DFT results

1. wurtzite aluminum nitride in P63mc, Ti_Al–O_N pair, charge +1, spin 1/2, about Cs symmetry, nucleus: Al with 4 N at 1.88 to 1.89 Å, 3.23 Å from the atom with the most spin: PBEsol on HSE06 geometries quadrupole coupling constant CQ(²⁷Al) -1.40 MHz, spin density integrated over the atom's Voronoi cell 0.012 electrons
2. sinoite (disilicon dinitride oxide), N_O–Al_Si pair, charge 0, spin 1, about C1 symmetry, nucleus: Al with 4 N at 1.78 to 1.88 Å, part of the defect, 1.88 Å from the atom with the most spin: DD-PBE0 on HSE06 geometries quadrupole coupling constant CQ(²⁷Al) 11.9 MHz, spin density integrated over the atom's Voronoi cell -0.005 electrons
3. α-alumina in R-3c, Mo_Al defect, charge +1, spin 1, about C1 symmetry, nucleus: Al with 6 O at 1.85 to 1.98 Å, 3.55 Å from the atom with the most spin, mean of 2 alike: PBEsol on HSE06 geometries quadrupole coupling constant CQ(²⁷Al) 1.43 MHz, spin density integrated over the atom's Voronoi cell 0.004 electrons
4. monoclinic IGZO (InGaZnO4) in P2/m, Li_Zn–Al_Zn pair, Ga and Zn ordered in rows, charge +1, spin 1/2, about C1 symmetry, nucleus: Al with 5 O at 1.80 to 2.09 Å, part of the defect, 4.14 Å from the atom with the most spin: DFT-HSE06 quadrupole coupling constant CQ(²⁷Al) 4.38 MHz, EFG asymmetry parameter η 0.35, spin density integrated over the atom's Voronoi cell 0.000 electrons